DFT results

Cl on C's site next to a vacancy of Si in 4H-SiC (space group P63mc) (4H polytype, charge +1, spin 1, on the hexagonal site of Si and the quasi-cubic site of C, about Cs symmetry, nucleus: Cl with 3 Si at 2.26 to 2.29 Å, part of the defect, 3.05 Å from the atom with the most spin) was studied in PBEsol on HSE06 geometries (remark: the isotropic part lacks core polarization; in a test radical the isotropic part was over 25% off the all-electron value), where its Fermi contact term for ³⁵Cl equals -5.70 MHz and its anisotropic HFCC b for ³⁵Cl (A∥ = a_iso + 2b) equals -0.17 MHz.

Within PBEsol on HSE06 geometries, Cl on C's site in C (space group Fd-3m) (charge -1, spin 1, about C2v symmetry, nucleus: Cl with 4 C at 1.73 to 2.08 Å, part of the defect, 2.08 Å from the atom with the most spin) (remark: the isotropic part lacks core polarization; in a test radical the isotropic part was over 25% off the all-electron value) is found to have a Fermi contact term for ³⁵Cl of 225 MHz and an anisotropic HFCC b for ³⁵Cl (A∥ = a_iso + 2b) of -16.8 MHz.